DFT results

## Co1 H2 O4 Rh1(401) slab in Cm, spin polarisation off
r2SCAN+rVV10 results
surface energy γ: 1.14 J/m2